We ran HSE06 ΔSCF on r2SCAN+rVV10 geometries on an O atom (in CO2; bonded to C, and to Si of the surface) of reacted CO2 (turned into C2H3O2 (with CH3 from the slab, on Si)) on Si(111)–CH3 (one Si–CH3 bond on each surface Si) (surface coverage 0.87 nm⁻²) (remark: not checked against measurements; other products may be lower) and found that its O 1s XPS chemical shift referenced to the O atom bonded to C in the free CO2 molecule is -4.83 eV.